Simulation summary

r2SCAN predicts that SrCaLu₂O₅ (P2₁/m) has a density of 7.31 g cm⁻³ and an energy of cohesion of 6.49 eV per atom.